{"compound": "GaAs(100)-(2×2), ending in As-S pairs", "system": "surface As atom (bonded to S and 2 Ga; level with the surface's top heavy atom; one of 4 alike)", "method": "HSE06 ΔSCF on r2SCAN+rVV10 geometries", "remark": "its lab check passed, but had no case like this; its calibration, in a metal, may not carry over", "As 3d5/2 BE (vs. E_vac, one-point calibration to experiment) [eV]": 46.53}
{"compound": "bare In0.5Ga0.5As(110) surface", "system": "surface As atom (bonded to Ga and 2 In; level with the surface's top heavy atom; one of 3 alike)", "method": "PBEsol ΔSCF on r2SCAN+rVV10 geometries", "remark": "its lab check passed, but had no case like this; the alloy is an ordered stand-in; its calibration, in a metal, may not carry over", "As 3d5/2 BE (vs. E_vac, one-point calibration to experiment) [eV]": 45.40}
{"compound": "clean Rh(111)", "system": "As atom (bonded to 3 Rh of the surface) of reacted AsH3 (split into As (on Rh) and 3 × H (on Rh)), coverage 1.01 × 10¹⁴ cm⁻²", "method": "RPBE ΔSCF on r2SCAN+rVV10 geometries", "remark": "its lab check passed, but had no case like this; its calibration, in a metal, may not carry over; other products may be lower", "BE(As 3d5/2) relative to the Fermi edge with single-line experimental calibration [eV]": 40.60}